First-principles data

- Hf₃CN₂ in P6̄2m: r2SCAN product of resistivity and electron mean free path along the c direction 6.456 10⁻¹⁶ Ω m²
- hexagonal MnCoGe in P6₃/mmc: PBEsol volume per atom 11.7 A^3/atom
- BeCuGaS₃ in Cm: mBEEF volume per atom 17.2 A^3/atom
- BeZn3S4 in I-42m: HSE06 computed E_gap 4.02 eV
- CaTlO₆Cl in P312: MACE-MPA-0 (machine-learned potential) heat of formation -0.56 eV atom⁻¹
- In₂Al₅As₄P₃ in R3m, biaxially strained by +1% in the (0001) plane, cell otherwise fixed: PBEsol computed E_gap 0.96 eV
- Zr₄AuGa in I422: WC N(E) within ~0.4 eV of EF 1.199 states/eV per atom
- Ti2InN in P63/mmc: r2SCAN phonon-limited basal-plane resistivity at 300 K 33.11 μΩ cm, ρc (phonon-limited, 300 K) 36.47 μΩ cm, electron-phonon coupling constant λ 0.454, electron mean free path (EMFP) at 300 K 6.436 nm
- trigonal BaSi₂, under an applied pressure of 2 GPa: LDA N(E) within ~0.2 eV of EF 0.378 states/eV per atom
- PbMg4SeTe4 in I4/mmm: HLE17 (remark: doubtful) orientationally averaged effective hole mass (harmonic average) 0.514 m0
- Na₂SiP₂ in Ibam: LDA (remark: doubtful: it includes the strain energy of another functional's geometry) heat of formation -0.41 eV atom⁻¹
- WNbMo₃ in R3m: PBEsol lowest zone-centre optic mode frequency (negative when imaginary) 173.9 cm^-1, phonon-limited basal-plane resistivity at 300 K 5.169 μΩ cm, ρc (phonon-limited, 300 K) 4.560 μΩ cm, electron-phonon coupling constant λ 0.264, electron mean free path (EMFP) at 300 K 17.23 nm
- AlInSi₂S₆ in Cm: HSE06+D3(BJ) orientationally averaged effective hole mass (harmonic average) 0.921 m0, shear modulus (VRH average) 25.23 GPa, Young's modulus E in the Hill approximation 62.33 GPa, frequency of the highest optical mode at Γ in the computed cell 604.0 cm^-1, VRH Poisson's ratio 0.235
- TaPdCu in P6̄m2: r2SCAN volume per atom 14.6 A^3/atom
- Cs₃Au₃P₂ in R3̄m, +2.25% strain along the [112̄0] axis, no transverse cell relaxation: r2SCAN strain energy Es 1.375 meV atom⁻¹, σ (uniaxial, tension positive) 0.582 GPa
- Sn₄ZrS₉Te in P3m1: rVV10 volume per atom 24.4 A^3/atom